Calculated properties

crystal	case	theory	remark	log10 of the uptake rate ratio of W(110) to SiO<sub>2</sub> at 150 °C	log10 of the uptake rate ratio of W(110) to SiO<sub>2</sub> at 250 °C	log10 of the uptake rate ratio of W(110) to SiO<sub>2</sub> at 350 °C
bare W(110) versus amorphous SiO2 with 4.1 OH per nm²	initial uptake of (cyclopentadienyl)tris(dimethylamido)hafnium after the inhibitor 3-hexyne (100 Pa; a layer with a one-molecule gap in each cell wherever it stays), precursor at 10 Pa	transition-state theory on rev-vdW-DF2//r2SCAN+rVV10 (no better than guessing on published processes)	this method missed its lab check on sticking probabilities; first steps on ideal surfaces, not a film's selectivity; one patch of a glass that a learned potential made; the slab has a lower form; this approach missed its lab check on selectivity; uptake on W(110) is rough	-11.0	-11.0	-10.9